Simulation summary

| compound | symmetry | case | measured | method | result |
|---|---|---|---|---|---|
| AlZnSbTe | Pmn2_1 | - | - | r²SCANh | formation enthalpy -0.45 eV atom⁻¹ |
| Ga5As3Te3 | Cm | - | - | HSE06 | computed minimum direct band gap 0.18 eV |
| Mg2CdTe3 | Cc | - | - | derived from AMSET without the carriers' screening of phonons (r²SCAN's bands fitted to HSE06's, with spin-orbit coupling), and from the phonons' Boltzmann equation (r²SCAN+rVV10) | peak p-type ZT at 600 K with the lattice thermal conductivity scaled from 300 K 0.236 |
| CuAu-type BiNa | - | - | formation enthalpy -15.6 kcal/mol (298 K) | r²SCAN+rVV10 | formation enthalpy -0.40 eV atom⁻¹ |
| AlSiS | R-3m | - | - | strained cells' levels (r²SCAN, without spin-orbit coupling) | deformation potential constant for holes 4.1 eV |
| FeMn3Ge2 | Ibam | - | - | r²SCAN+DMFT at 600 K with a fixed double counting | light transmittance τ_v (metal film, thickness 10 nm, DMFT) 24 %; paramagnetic gap from the DMFT optics calculation 0.0 eV; DMFT optical conductivity integrated up to 0.5 eV, normalized to the band-structure value 73 %; optical absorption coefficient α at λ = 5000 nm (DMFT) 21.1 per μm; reflectivity at 5000 nm (DMFT) 79 %; DMFT solar absorptance of a flat surface 44.7 % |
| Ga2InAg3Se6 | I-4 | - | - | r²SCAN+rVV10 | total magnetic moment per atom 0.00 μB/atom |
| Ag3GeO4 | P-43n | - | - | r2SCAN | bulk elastic modulus 103 GPa |
| post-perovskite IrCaO3 | - | - | - | r2SCAN | TD-DFT optical penetration depth δ_p at λ = 30.4 nm 11.2 nm; TD-DFT optical penetration depth δ_p at λ = 58.4 nm 7.8 nm; R(30.4 nm) from TDDFT 4.1 %; R(58.4 nm) from TDDFT 8.1 % |
| RbNi4As3 | P4/mmm | (001) surface, no spin | - | PBEsol | work function Φ 1.22 eV |
| SnAlAgS4 | Imma | - | - | r²SCAN+rVV10 | mass per unit volume 4.44 g/cm^3; ΔE vs. competing phases 6 meV per atom; E_coh per atom 3.97 eV atom⁻¹ |
| CuMgInTe3 | Cm | - | - | perturbation theory (r²SCAN) | ε_inf specified in the AMSET settings 8.5 |
| AlS | P6_3/mmc | - | - | HSE06+D3 | total magnetic moment per atom 0.00 μB/atom |
| SrGeTeO6 | P312 | gap: HSE06 | - | MPB, on PBEsol with the gap of HSE06 | short-wavelength limit of anomalous group-velocity dispersion in a waveguide 604 nm |
| Ba2ZnS3 | Pnma | - | - | strained cells' levels (r²SCAN, without spin-orbit coupling) | electron DP constant 2.3 eV |
| zinc-blende AlP | - | - | - | strained cells' levels (r²SCAN, without spin-orbit coupling) | electron DP constant 3.8 eV |